Computed values

| Formula | Space group | System | Method | Remark | Result |
|---|---|---|---|---|---|
| the reaction Ni(iPr-dad)2(g) + 5 CH3OH(g) → Ni(s) + 4 HCN(g) + 5 CO(g) + 12 CH4(g) | - | iPr-dad: 1,4-diisopropyl-1,4-diazabutadiene | ωB97M-V with measured sublimation enthalpies | this method missed its lab check | reaction enthalpy at 298 K 0.95 eV |
| GaN | - | As–Mg complex (As_N–Mg_Ga), charge 0, spin 1/2, about C3v symmetry, nucleus: Ga with 3 N at 1.92 to 1.94 Å and 1 As at 2.29 Å, 2.29 Å from the atom with the most spin, mean of 3 alike | DD-PBE0 on HSE06 geometries | the isotropic part lacks core polarization | isotropic ⁶⁹Ga hyperfine coupling a -35.8 MHz; axial ⁶⁹Ga hyperfine coupling b (A∥ = a + 2b) 4.85 MHz |
| TiCpCl3 adsorbed on Al-terminated γ-TiAl(110) precovered with 7.3 CH3 per nm² | - | 1.37 nm² cell | rev-vdW-DF2 | the surface itself rearranges; the layer rearranges into a lower form than its reference | shortest bond from adsorbate Cl to surface Al 2.54 Å; longest Ti-C bond length within the adsorbate 2.39 Å; longest C-C bond length within the adsorbate 1.42 Å; longest Ti-Cl bond length within the adsorbate 2.37 Å |
| amorphous indium zinc oxide with an atomic In:Zn ratio of 1:1 | - | 36 In atoms, melt-quench model no. 5, without defects | r²SCAN | such values missed their lab check, which had only other elements; a learned potential made the glass | mean size of the quadrupole coupling C_Q of ¹¹⁵In (over all) 178 MHz; mean size of the quadrupole coupling C_Q of ¹¹⁵In (over the 16 bonded to 5 O) 200 MHz; mean size of the quadrupole coupling C_Q of ¹¹⁵In (over the 19 bonded to 6 O) 158 MHz |
| monoclinic HfO2 | - | Y–vacancy complex (Y_Hf–Va_O), oxygen site having 3 hafnium neighbours, mean distance 2.08 Å, excess of spin-up over spin-down worth 0 μB at charge -1 and 1 μB at charge -2 | DD-r2SCAN | the pair isn't bound at some charges; from an extrapolated curve; such barriers missed their lab check, and real ones can be far lower | classical capture barrier from the configuration-coordinate curves (electron capture at charge -1) 0.03 eV; Marcus capture barrier (electron capture at charge -1) 0.03 eV |
| ZrSiO4 | I41/amd | F on O's site next to F on O's site, charge +1, spin 1/2, about C2 symmetry, nucleus: O with 1 Si at 1.63 Å and 2 Zr at 2.13 to 2.26 Å, 4.35 Å from the atom with the most spin, mean of 2 alike | PBEsol on HSE06 geometries | this charge is never the stable one | isotropic ¹⁷O hyperfine coupling a -1.72 MHz; axial ¹⁷O hyperfine coupling b (A∥ = a + 2b) -0.11 MHz; quadrupole coupling eQVzz/h of ¹⁷O -2.49 MHz; net spin on the atom (in its Voronoi cell) 0.001 electrons |
| HfZrO4 | Pc | Al–W complex (Al_Zr–W_Hf), polar orthorhombic phase, Hf and Zr in alternate (001) planes, charge -3, spin 1, about C1 symmetry, nucleus: Zr with 7 O at 2.04 to 2.29 Å, 3.44 Å from the atom with the most spin | PBEsol on HSE06 geometries | hardly checked against measurements for such a metal; the isotropic part lacks core polarization | axial ⁹¹Zr hyperfine coupling b (A∥ = a + 2b) 0.54 MHz |
| a shorted capacitor of polar (Pca21) Hf0.5Zr0.5O2 (001) between W(110) electrodes | - | 8 cation planes thick, ordered alloy, bcc W strained to fit the film, abrupt single-domain model, polarization counted from cubic fluorite, with Nb in place of the metal of the electrode's first plane at its top interface | PBEsol with a finer k-mesh on r2SCAN+rVV10 geometries | not checked against measurements | energy difference between the polarities (polarized up minus down) 0.61 J/m² |